Simulation summary

With r2SCAN, we obtain for AuKPSe3 (C2/m) (under uniaxial strain of +2.4% in the [100] direction) a strain energy E_s of 0.944 meV/atom and a σ (uniaxial, tension positive) of 0.487 GPa.